DFT results

crystal, symmetry, method, energy spacing of the two uppermost valence bands [eV]
C₁₀H₁₅N₃O₈, P1, r2SCAN+rVV10, 0.04